Simulation summary

DFT (r2SCAN) run on In8AlGaP6As4 [C2] finished: heat of formation = -0.40 eV/atom
MACE-MPA-0 (machine-learned potential) run on hexagonal Zr5CdPb3 [P63/mcm], (0001) in-plane biaxial strain of +1% finished: mean atomic volume = 23.4 Å^3/atom